DFT results

Task: estimate the DFT (r2SCAN) result for B in an interstitial site at the (110) twin boundary of MnP-structured NiSi (0.68 nm² per solute atom) (remark: not checked against measurements).
Answer: segregation energy for the energetically preferred site, interstitial solute in bulk NiSi as reference (negative = stable segregation) -0.56 eV

Task: estimate the r²SCAN-D4//ωB97X-D3(BJ) result for the product complex of the gas-phase oxygen transfer Rh(MeCp) + N2O → RhO(MeCp) + N2 (triplet spin state) (remark: not checked against measurements).
Answer: relative enthalpy at 298 K (vs. separated reactants) -284.5 kJ mol⁻¹

Q: What does PBEsol on r²SCAN+rVV10 geometries give for a shorted capacitor of tetragonal (P4mm) PbZr0.5Ti0.5O3 (001) between TiC(001) electrodes (16 cation planes thick, ending in (Zr,Ti)O2 below and PbO above, ordered alloy, rock-salt TiC strained to fit the film, abrupt single-domain model) (remark: not checked against measurements; the electrode is strained by up to 7.7%)?
A: The net energy change on reversing the polarization from down to up is 0.43 J m-2.

Task: estimate the optB86b-vdW on r²SCAN geometries result for vacancy-mediated migration of calcium in Mo3Si in Pm-3n (Mo sublattice, paired with V_Mo, rich limits at the elemental references or the onset of spontaneous vacancy formation, other compounds not considered) (remark: the same calculation in r2SCAN missed its lab check; diffusion in real samples may be far faster).
Answer: activation energy for diffusion including vacancy formation in the molybdenum-rich limit 4.67 eV and activation energy for diffusion including vacancy formation in the silicon-rich limit 4.26 eV